Computed values

Formula & Symmetry & Theory & Remark & Result \\
\hline
Na2AuSb & Cmcm & HSE06+SOC & - & undoped carriers of each sign (300 K) 2.4e+14 per cm³; undoped carriers of each sign (600 K) 1.8e+17 per cm³; undoped carriers of each sign (900 K) 2.3e+18 per cm³ \\
orthorhombic copper thiogallate (CuGaS₂) & Pmn2₁ & r²SCAN+SOC & The undoped crystal's own electrons and holes change the coefficient by 10 μV/K or more up to 10¹⁹ per cm³ at 300 K, up to 10²⁰ at 600 K and up to 10²⁰ at 900 K, and the second set's often at heavier doping and lower temperature too. Those values, of which some even have their sign reversed, hang on the gap, and on giving electrons and holes the same relaxation time. r2SCAN can close a real gap. HSE06 gives these bands a gap of 0.73 eV & undoped carriers of each sign (300 K) 3.3e+18 per cm³; undoped carriers of each sign (600 K) 1.2e+19 per cm³; undoped carriers of each sign (900 K) 2.7e+19 per cm³ \\
ScCuSi & P-62m & HSE06+SOC & - & undoped carriers of each sign (300 K) 7.5e+20 per cm³; undoped carriers of each sign (600 K) 7.8e+20 per cm³; undoped carriers of each sign (900 K) 8.4e+20 per cm³ \\
hexagonal aluminum titanium nitride AlTi₄N₃ & P6₃/mmc & HSE06+SOC & - & undoped carriers of each sign (300 K) 4.5e+20 per cm³; undoped carriers of each sign (600 K) 5.8e+20 per cm³; undoped carriers of each sign (900 K) 8e+20 per cm³ \\
monoclinic silver gold telluride AgAuTe₄ & P2/c & HSE06+SOC & - & undoped carriers of each sign (300 K) 1.5e+18 per cm³; undoped carriers of each sign (600 K) 9.5e+18 per cm³; undoped carriers of each sign (900 K) 3e+19 per cm³ \\
tetragonal AgCuCdGeSe₄ & I-4 & HSE06+SOC & - & undoped carriers of each sign (600 K) 7.7e+15 per cm³; undoped carriers of each sign (900 K) 2e+17 per cm³ \\
tetragonal CuAlGeSe₄ & I-4 & HSE06+SOC & - & undoped carriers of each sign (900 K) 6.9e+14 per cm³ \\
tetragonal niobium(IV) oxide (NbO₂) & I4₁/a & HSE06+SOC & - & undoped carriers of each sign (900 K) 2.4e+17 per cm³ \\
hexagonal trisodium antimonide & - & r²SCAN+SOC & The undoped crystal's own electrons and holes change the coefficient by 10 μV/K or more up to 10¹⁸ per cm³ at 900 K, and the second set's often at heavier doping and lower temperature too. Those values hang on the gap, and on giving electrons and holes the same relaxation time. r2SCAN usually makes a gap too narrow. HSE06 gives these bands a gap of 0.85 eV & undoped carriers of each sign (600 K) 4.8e+15 per cm³; undoped carriers of each sign (900 K) 1.7e+17 per cm³ \\
trigonal tungsten molybdenum selenide WMoSe₄ & P-3m1 & HSE06+SOC & - & undoped carriers of each sign (900 K) 6.2e+16 per cm³ \\
rhombohedral digallium trisulfide (Ga₂S₃) & R-3m & HSE06+SOC & - & undoped carriers of each sign (600 K) 8.9e+15 per cm³; undoped carriers of each sign (900 K) 4.4e+17 per cm³ \\
orthorhombic mercury cadmium sulfide HgCd₂S₃ & Cmc2₁ & r²SCAN+SOC & The undoped crystal's own electrons and holes change the coefficient by 10 μV/K or more up to 10¹⁸ per cm³ at 900 K, and the second set's often at heavier doping and lower temperature too. Those values hang on the gap, and on giving electrons and holes the same relaxation time. r2SCAN usually makes a gap too narrow. HSE06 gives these bands a gap of 1.60 eV & undoped carriers of each sign (600 K) 1.2e+15 per cm³; undoped carriers of each sign (900 K) 6.3e+16 per cm³ \\
half-Heusler ScNiBi & F-43m & r²SCAN+SOC & The undoped crystal's own electrons and holes change the coefficient by 10 μV/K or more up to 10¹⁸ per cm³ at 300 K, up to 10²⁰ at 600 K and up to 10²⁰ at 900 K, and the second set's often at heavier doping and lower temperature too. Those values, of which some even have their sign reversed, hang on the gap, and on giving electrons and holes the same relaxation time. HSE06 gives these bands a gap of 0.18 eV & undoped carriers of each sign (300 K) 9.4e+17 per cm³; undoped carriers of each sign (600 K) 1.8e+19 per cm³; undoped carriers of each sign (900 K) 6.3e+19 per cm³ \\
omeiite (OsAs₂) & Pnnm & r²SCAN+SOC & The undoped crystal's own electrons and holes change the coefficient by 10 μV/K or more up to 10¹⁸ per cm³ at 600 K and up to 10¹⁹ at 900 K, and the second set's often at heavier doping and lower temperature too. Those values, of which some even have their sign reversed, hang on the gap, and on giving electrons and holes the same relaxation time. r2SCAN usually makes a gap too narrow. HSE06 gives these bands a gap of 1.20 eV & undoped carriers of each sign (600 K) 1.9e+17 per cm³; undoped carriers of each sign (900 K) 4.3e+18 per cm³ \\
trigonal scandium sesquitelluride (Sc₂Te₃) & P-31c & HSE06+SOC & - & undoped carriers of each sign (300 K) 5.7e+14 per cm³; undoped carriers of each sign (600 K) 3.7e+17 per cm³; undoped carriers of each sign (900 K) 4.1e+18 per cm³ \\
Sr2CaPN & P4/mmm & r²SCAN+SOC & The undoped crystal's own electrons and holes change the coefficient by 10 μV/K or more up to 10¹⁹ per cm³ at 900 K, and the second set's often at heavier doping and lower temperature too. Those values hang on the gap, and on giving electrons and holes the same relaxation time. r2SCAN usually makes a gap too narrow. HSE06 gives these bands a gap of 1.06 eV & undoped carriers of each sign (600 K) 3.8e+16 per cm³; undoped carriers of each sign (900 K) 7.1e+17 per cm³ \\
hexagonal barium strontium arsenide BaSrAs₂ & P-62m & r²SCAN+SOC & The undoped crystal's own electrons and holes change the coefficient by 10 μV/K or more up to 10¹⁸ per cm³ at 600 K and up to 10¹⁹ at 900 K, and the second set's often at heavier doping and lower temperature too. Those values, of which some even have their sign reversed, hang on the gap, and on giving electrons and holes the same relaxation time. r2SCAN usually makes a gap too narrow. HSE06 gives these bands a gap of 0.82 eV & undoped carriers of each sign (300 K) 6.7e+14 per cm³; undoped carriers of each sign (600 K) 3.7e+17 per cm³; undoped carriers of each sign (900 K) 5e+18 per cm³ \\
Al2SbP & P-4m2 & HSE06+SOC & - & undoped carriers of each sign (600 K) 7.7e+14 per cm³; undoped carriers of each sign (900 K) 5.3e+16 per cm³ \\
tetragonal thallium monosulfide & I4/mcm & r²SCAN+SOC & The undoped crystal's own electrons and holes change the coefficient by 10 μV/K or more up to 10¹⁸ per cm³ at 600 K and up to 10¹⁹ at 900 K, and the second set's often at heavier doping and lower temperature too. Those values, of which some even have their sign reversed, hang on the gap, and on giving electrons and holes the same relaxation time. r2SCAN usually makes a gap too narrow. HSE06 gives these bands a gap of 1.04 eV & undoped carriers of each sign (300 K) 1.3e+14 per cm³; undoped carriers of each sign (600 K) 1.3e+17 per cm³; undoped carriers of each sign (900 K) 1.9e+18 per cm³ \\
orthorhombic SrYCuTe₂S & Cmcm & HSE06+SOC & - & undoped carriers of each sign (600 K) 1.1e+15 per cm³; undoped carriers of each sign (900 K) 6.7e+16 per cm³ \\
theta-tantalum(III) nitride & P-6m2 & HSE06+SOC & - & undoped carriers of each sign (300 K) 1.1e+19 per cm³; undoped carriers of each sign (600 K) 2.3e+19 per cm³; undoped carriers of each sign (900 K) 4.2e+19 per cm³ \\
CuAu-ordered InAlAs2 & P-4m2 & HSE06+SOC & - & undoped carriers of each sign (900 K) 1.8e+15 per cm³ \\
In2Te2S & C2/m & HSE06+SOC & - & undoped carriers of each sign (900 K) 1.3e+15 per cm³ \\
hexagonal Y-Cu-Pb compound YCuPb & P6₃mc & r²SCAN+SOC & The undoped crystal's own electrons and holes change the coefficient by 10 μV/K or more up to 10²⁰ per cm³ at 300 K, up to 10²⁰ at 600 K and up to 10²¹ at 900 K, and the second set's often at heavier doping and lower temperature too. Those values, of which some even have their sign reversed, hang on the overlap, and on giving electrons and holes the same relaxation time. r2SCAN can close a real gap. HSE06 gives these bands no gap & undoped carriers of each sign (300 K) 3.8e+20 per cm³; undoped carriers of each sign (600 K) 4.1e+20 per cm³; undoped carriers of each sign (900 K) 4.7e+20 per cm³ \\